Simulation summary

Within HSE06 on r²SCAN geometries, an O atom (bonded to 2 Ga and 1 Zn; 2.64 Å from the defect) at interstitial H (charge -1; as a hydroxyl; nearest metals Zn at 2.5 Å, Ga at 2.7 Å, In at 2.9 Å, Ga at 3.3 Å and Ga at 3.6 Å) in underdense amorphous InGaZnO4 of density 5.24 g/cm³ (remark: such values missed their lab check; a learned potential made the glass; metals trap two of the electrons, and in HSE06 such forms are almost never as stable as charge +1; includes a lasting rearrangement of the glass) is found to have a C_Q (e²qQ/h) of ¹⁷O of 3.80 MHz.